DFT results

PBE predicts that Al_{Ga} in wurtzite GaN (P63mc) (1 of 24 replaced) has a calculated widest gap near the Fermi level of 2.144 eV and a calculated gap between filled and empty levels of 2.144 eV. In the lab, undoped GaN (2H, P63mc) shows a band gap of 3.39 eV (300 K).
Stillinger-Weber (force field) predicts that Cd10Se8TeS (C222) has a transverse speed of sound in a polycrystal of 2.318 km/s and an elastic Debye temperature of 252.6 K.
MACE-MPA-0 (machine-learned potential) gives NdMn6Si6 (P6/mmm) a formation energy of -0.41 eV/atom.
PBE gives Cd5S2Se2Te (I-4m2) (remark: doubtful) a hole mass (harmonic mean over directions) of 0.239 m_e.